When Co (Fm-3m) is measured, the Young's modulus is 199.7 GPa (β (fcc), 298 K). When Co (P63/mmc) is measured, the shear modulus is 76.532 GPa. At the EAM (force field) level, β-cobalt shows an arithmetic mean of the Voigt and Reuss shear moduli of 83.96 GPa, a Hill Young's modulus E_H of 220.5 GPa and an energy relative to hcp of 6.18 meV/atom. According to SevenNet-0+D3(BJ) (machine-learned potential), K2CaH2Br2 (P4/mmm, #123) has a formation energy from the elements of -1.29 eV atom⁻¹. According to PBEsol, Pd4SiGe3 (P2_1/m, #11) (at p = 3 GPa) has a mean density of states in a window of roughly ±0.4 eV centred on E_F of 0.271 states/eV per atom. At the r2SCAN+D3(BJ) level, Al4N3Sb (P3m1, #156) shows a calculated E_g of 0.00 eV.